Calculated properties

With HSE06@PBE, we obtain for an ultrathin sheet of SnGeSb4Te8 [P2/m] (1 layer) a theoretical VBM–CBM gap of 0.87 eV.

Calculations on neutral V_Si (site 3 of 7) in GeSi7C4 [P3m1] (36-atom cell, from the pure elements) with rev-vdW-DF2 (remark: doubtful) yield a formation enthalpy of -2.04 eV.

Calculations on neutral V_Se (site 2 of 3) in Zn2SSe [P3m1] (36-atom cell, from the pure elements) with DFT-PBEsol yield a formation enthalpy of 3.32 eV.

Calculations on In2AlGa2As4Sb [Cm] with DFT (r2SCAN) yield a theoretical VBM–CBM gap of 0.60 eV.

Calculations on the (11-20) surface of HfZrTiN3 [P3m1] (7.8 Å film) with SevenNet-0 (machine-learned potential) yield a surface energy γ of 2.25 J/m².

Calculations on Ga8PN5As2 [Imm2] with DFT-PBEsol yield a mean density of states in a window of roughly ±0.4 eV centred on E_F of 0.095 states/eV per atom and an E_mix (ref. Ga4P3As and Ga4N3As, both Amm2) of 50.13 meV atom⁻¹.

With hybrid DFT (HSE06), we obtain for Cd2SeTe [Cm] a theoretical max. energy gap near E_F of 1.199 eV and a theoretical gap between the highest occupied and lowest unoccupied levels of 1.199 eV.

Calculations on the LiZrNbCu (010) surface [Pmm2] (6.5 Å film) with DFT-PBE yield a surface energy γ of 1.40 J/m².